{"formula": "CrTiSi3C5", "sg": "P3m1", "case": "-1% biaxial strain in the (0001) plane", "xc": "HSE06", "net magnetization [μ_B/atom]": 0.20}